crystal & space group & functional & electron effective mass m* [m0] & observed \\
\hline
CuY$_2$RbS$_4$ & Cmcm & r2SCAN & 0.68 & - \\
chalcopyrite GaCuS$_2$ & - & r2SCAN & 0.19 & electron mass = 0.13 m_e (phase-shift-difference) \\